Calculated properties

Within r²SCAN+rVV10, a SnZn₂SiP₄(1 0 1) slab in I4̄, no. 82 (remark: may be polar) is found to have a surface energy γ of 1.20 J/m2.

Within r2SCAN meta-GGA, an OsFe₇(3 2 1) slab in Im3̄m, no. 229 is found to have a surface energy γ of 2.73 J/m2.

Within GGA-PBEsol, a TiZr₄SiSb₂(1 0 0) slab in I4/mcm, no. 140 is found to have a surface energy γ of 1.63 J/m2.

Within r2SCAN meta-GGA, the (1 1 0) surface plane of CoSbS (cobalt antimony sulfide) in P2₁3, no. 198 (spin-paired calculation) (remark: may be polar) is found to have a surface energy γ of 1.19 J/m2.

Within r2SCAN meta-GGA, a Hf₃PN(1 3 1) slab in Cmcm, no. 63 is found to have a surface energy γ of 1.95 J/m2.

Within r2SCAN meta-GGA, the (132) surface of Ta3W2Os in Cmmm is found to have a surface energy γ of 3.22 J/m2.

an InLa₃N(1 3 0) slab in Cmcm, no. 63 was studied in r2SCAN meta-GGA, where its surface energy γ equals 0.67 J/m2.

an Al₂Ta₃Si₄(1 1 0) slab in C2, no. 5 was studied in r2SCAN meta-GGA, where its surface energy γ equals 2.18 J/m2.

an Ag₂Pd₃Ba(1 3 1) slab in Cmmm, no. 65 was studied in r2SCAN meta-GGA, where its surface energy γ equals 1.03 J/m2.

Within r2SCAN meta-GGA, the (112) surface of Mn2Al2As in C2/m is found to have a surface energy γ of 0.89 J/m2.

Within r²SCAN+rVV10, a Ga₂Sr₃O₆(1 0 1) slab in I4/mmm, no. 139 is found to have a surface energy γ of 1.10 J/m2.

Within r2SCAN meta-GGA, an A15 IrTi₃(2 1 1) slab is found to have a surface energy γ of 2.08 J/m2.